Simulation summary

The reaction [C5H13O2Si]* + Ru(tmm)(CO)3 → [C5H13O2Si]Ru(tmm)(CO)2* + CO (Ru(tmm)(CO)3 = tricarbonyl(trimethylenemethane)ruthenium) at a full inhibitor layer of trimethoxy(propyl)silane (bound by Si(nPr)(OMe)3 + H* → SiC5H13O2* + CH4O; 2.8 per nm²), less one molecule per cell, on amorphous SiO2 with 4.1 OH/nm² (10 Pa gas pressure, 1.45 nm² cell) was studied in transition-state theory on ωB97M-V//r²SCAN+rVV10 (remark: not checked against measurements; an unconfirmed saddle; one patch of a glass that a learned potential made; the slab has a lower form; with estimated vibrations), where its log10 of the rate constant of the reaction from the adsorbed state in s⁻¹ (250 °C) equals -6.8.
Within transition-state theory on optB88-vdW//r²SCAN+rVV10, the reaction [C2H2N3]* + Hf(NMe2)4 → NMe2* + [C2H2N3]Hf(NMe2)3* (Hf(NMe2)4 = tetrakis(dimethylamido)hafnium) at a full inhibitor layer of 1,2,4-triazole (bound by triazole + OH* → C2H2N3* + H2O; 4.2 per nm²) on amorphous HfO2 with 6.7 OH/nm² (10 Pa gas pressure, 1.19 nm² cell) (remark: not checked against measurements; an unconfirmed saddle; one patch of a glass that a learned potential made; with estimated vibrations) is found to have a log10 of the rate constant of the reaction from the adsorbed state in s⁻¹ (250 °C) of 1.3.